## OH-terminated amorphous SiO₂ (4.1 OH nm⁻²), reaction [C2H2N3]* + HfCp(NMe2)3 → NMe2* + [C2H2N3]Hf(C5H5)(NMe2)2 (HfCp(NMe2)3 = (cyclopentadienyl)tris(dimethylamido)hafnium) at a full inhibitor layer of 1,2,4-triazole (bound by triazole + OH* → C2H2N3* + H2O; 3.4 per nm²), in-plane cell area 1.45 nm², pressure of the gas 10 Pa
transition-state theory on HSE06-D3(BJ)//r²SCAN+rVV10 results
remark: not checked against measurements; a higher saddle may lie on the way; an unconfirmed saddle; one patch of a glass that a learned potential made; the slab has a lower form; with estimated vibrations
Arrhenius activation energy of the reaction from the adsorbed state at 250 °C: 0.44 eV
log10(k/s⁻¹) from the adsorbed state at 250 °C: 6.9
base-10 logarithm of the reactive sticking coefficient, 250 °C: -4.7